Computed values

With ωB97M-V//r2SCAN+rVV10, we obtain for the reaction [C2H3O2]* + HfCp(OMe)3 → OMe* + [C2H3O2]Hf(C5H5)(OMe)2 (HfCp(OMe)3 = (cyclopentadienyl)trimethoxohafnium) at a full inhibitor layer of acetic acid (bound by AcOH + OH* → C2H3O2* + H2O; 3.4 per nm²), less one molecule per cell, on a-SiO$_2$ (4.1 OH/nm²) (1.45 nm² of surface per supercell) (remark: not checked against measurements; one patch of a glass that a learned potential made; the slab has a lower form) a transition-state energy (relative to the separated reactants) of -0.18 eV, an activation barrier (from the adsorbed state) of 1.11 eV, a reaction energy (from the separated reactants to the adsorbed products) of -0.94 eV and a reaction energy (from the separated reactants to the separated products) of -0.36 eV.
With optB88-vdW//r2SCAN+rVV10, we obtain for the reaction Mo(MeCp)(CO)2(NO) → O* + C8H7MoNO2* (Mo(MeCp)(CO)2(NO) = dicarbonyl(methylcyclopentadienyl)(nitrosyl)molybdenum) at a full inhibitor layer of (dimethylamino)trimethylsilane (bound by SiMe3(NMe2) → SiC5H14N* + ½ H2; 2.0 per nm²) on clean (110) surface of molybdenum (1.54 nm² of surface per supercell) (remark: not checked against measurements; the inhibitors move aside, over an unknown barrier; the top may be a constrained point on the way into the layer) a transition-state energy (relative to the separated reactants) of -0.30 eV and a shift of the transition-state energy by the inhibitor (inhibited less uninhibited surface, each at its best site) of 5.68 eV.
With r2SCAN+rVV10, we obtain for the reaction HfCp(NMe2)3 → Hf(C5H5)(NMe2)2* + NMe2* (HfCp(NMe2)3 = (cyclopentadienyl)tris(dimethylamido)hafnium) at a full inhibitor layer of benzenethiol (bound by PhSH → C6H5* + S* + ½ H2; 1.9 per nm²) on clean (0001) surface of ruthenium (1.57 nm² of surface per supercell) (remark: not checked against measurements; from a constrained structure, not a true saddle; the inhibitors move aside, over an unknown barrier) a transition-state energy (relative to the separated reactants) of 1.02 eV, an activation barrier (from the adsorbed state) of 1.97 eV and a shift of the transition-state energy by the inhibitor (inhibited less uninhibited surface, each at its best site) of 3.50 eV.
With r2SCAN+rVV10, we obtain for the reaction O-[C2H6ClSi]* + MoO2Cl2 → O-MoOCl2(O[C2H6ClSi])* at a full inhibitor layer of dichlorodimethylsilane (bound by SiMe2Cl2 + H* → SiC2H6Cl* + HCl; 3.6 per nm²), less one molecule per cell, on a-Al$_2$O$_3$ (7.2 OH/nm²) (1.11 nm² of surface per supercell) (remark: not checked against measurements; one patch of a glass that a learned potential made; the slab has a lower form) a transition-state energy (relative to the separated reactants) of 0.17 eV, an activation barrier (from the adsorbed state) of 0.82 eV and a reaction energy (from the separated reactants to the adsorbed products) of -1.12 eV.
Calculations on the reaction MoCp2H2 → C10H11Mo* + H* (by C-H scission; MoCp2H2 = bis(cyclopentadienyl)dihydridomolybdenum) at a full inhibitor layer of acetic acid (bound by AcOH → C2H3O2* + ½ H2; 7.4 per nm²) on clean (110) surface of tungsten (1.48 nm² of surface per supercell) with optB88-vdW//r2SCAN+rVV10 (remark: not checked against measurements; from a constrained structure, not a true saddle) yield a transition-state energy (relative to the separated reactants) of 7.47 eV and an activation barrier (from the adsorbed state) of 8.08 eV.
With r2SCAN+rVV10, we obtain for the reaction O-H* + MoCl5 → O-MoCl4* + HCl at a full inhibitor layer of bis(dimethylamino)dimethylsilane (bound by SiMe2(NMe2)2 + H* → SiC4H12N* + C2H7N; 2.0 per nm²), less one molecule per cell, on amorphous TiO2 with 4.1 OH per nm² (1.46 nm² cell) (remark: not checked against measurements; one patch of a glass that a learned potential made) a transition-state energy (relative to the separated reactants) of -0.48 eV, an activation barrier (from the adsorbed state) of 1.06 eV, a shift of the transition-state energy by the inhibitor (inhibited less uninhibited surface, each at its best site) of 0.50 eV, a reaction energy (from the separated reactants to the adsorbed products) of -1.37 eV and a reaction energy (from the separated reactants to the separated products) of -0.92 eV.
With optB88-vdW//r2SCAN+rVV10, we obtain for the reaction RuO4 → RuO4* (in which the surface's Si-N bond parts) at a full inhibitor layer of methanesulfonic acid (bound by MeSO3H + NH2* → CH3SO3* + NH3; 3.4 per nm²), less one molecule per cell, on amorphous Si3N4 with 4.3 NH2 and 4.3 NH per nm² (1.16 nm² cell) (remark: not checked against measurements; a structure isn't fully relaxed; from a constrained structure, not a true saddle; its edge-sharing tetrahedra may be unusually reactive; one patch of a glass that a learned potential made; the slab has a lower form) a transition-state energy (relative to the separated reactants) of 2.82 eV, an activation barrier (from the adsorbed state) of 3.61 eV and a shift of the transition-state energy by the inhibitor (inhibited less uninhibited surface, each at its best site) of 2.63 eV.
Calculations on the reaction O-H* + Hf(OtBu)4 → O-Hf(OtBu)3* + tBuOH (Hf(OtBu)4 = tetrakis(tert-butoxo)hafnium) at a full inhibitor layer of trimethoxy(propyl)silane (bound by Si(nPr)(OMe)3 + H* → SiC5H13O2* + CH4O; 2.5 per nm²), less one molecule per cell, on a-HfO$_2$ (6.7 OH/nm²) (1.19 nm² of surface per supercell) with optB88-vdW//r2SCAN+rVV10 (remark: not checked against measurements; from a constrained structure, not a true saddle; one patch of a glass that a learned potential made; the top may be a constrained point on the way into the layer) yield a transition-state energy (relative to the separated reactants) of -0.50 eV and a shift of the transition-state energy by the inhibitor (inhibited less uninhibited surface, each at its best site) of 1.55 eV.
With rev-vdW-DF2//r2SCAN+rVV10, we obtain for the reaction Mo(CO)6 → Mo(CO)5* + CO* (with further changes of bonds) on bare C54-TiSi2(001) (1.57 nm² cell) (remark: r2SCAN+rVV10 missed its lab check on barriers; other bonds change too; the slab has a lower form) a transition-state energy (relative to the separated reactants) of -2.47 eV.
With PBE0-D3(BJ) on r2SCAN+rVV10 geometries, we obtain for the reaction Si-O + H2O → Si-OH + H-O of one molecule with one Si-O bond in a-Al$_2$SiO$_5$ (one site chosen for a low-lying TS, bond length 1.61 Å, attacked Si neighbors: 4 O, leaving O neighbors: 1 Si + 1 Al, Si–O–Al angle: 122°) (remark: barely checked against measurements; a learned potential made the glass; other bonds change too; probably about 0.2 eV too low, to judge by coupled cluster on molecules; the search is unsure in glasses with a metal; the attacked bond doesn't fully break) a transition-state energy (relative to the free gas and the empty glass) of -0.33 eV.
Calculations on the reaction B-O + NH3 → B-NH2 + H-O of one molecule with one B-O bond in borosilicate glass with a 4:15 molar ratio of boron to silicon (model composition Si$_{30}$B$_8$O$_{72}$) (one site picked for a low-lying product, d(B–O) = 1.37 Å, ∠B–O–B = 130°, attacked B bound to 3 O, leaving O to 2 B) with rev-vdW-DF2 on r2SCAN+rVV10 geometries (remark: barely checked against measurements; the glass is a bond-switching model; probably about 0.2 eV too low, to judge by coupled cluster on molecules) yield a transition-state energy (relative to the free gas and the empty glass) of 0.30 eV and an activation barrier (from the molecule's lowest state beside the bond) of 1.32 eV.
With r2SCAN+rVV10, we obtain for the reaction Si-H + H2S → Si-SH + H2 of one molecule with one Si-H bond in hydrogenated amorphous silicon carbonitride (a-SiCN:H, 39 at.% H, Si$_{36}$N$_{22}$C$_{28}$H$_{54}$ cell) (at one 1.5 Å Si–H bond selected for a low transition-state energy, attacked Si coordinated by 2 H, 1 N and 1 C, leaving H by 1 Si) (remark: barely checked against measurements; the glass is a bond-switching model; probably about 0.2 eV too low, to judge by coupled cluster on molecules) a transition-state energy (relative to the free gas and the empty glass) of 1.33 eV and an activation barrier (from the molecule's lowest state beside the bond) of 1.77 eV.
Calculations on the reaction HfCpCl3 → HfCl3* + C5H5* (HfCpCl3 = trichloro(cyclopentadienyl)hafnium) at a full inhibitor layer of aniline (bound by aniline → C6H6N* + ½ H2; 5.4 per nm²) on clean (111) surface of copper (1.48 nm² of surface per supercell) with optB88-vdW//r2SCAN+rVV10 (remark: not checked against measurements; a surface atom is drawn up, over an unknown barrier; from a constrained structure, not a true saddle) yield a transition-state energy (relative to the separated reactants) of 2.56 eV, an activation barrier (from the adsorbed state) of 3.16 eV and a shift of the transition-state energy by the inhibitor (inhibited less uninhibited surface, each at its best site) of 2.38 eV.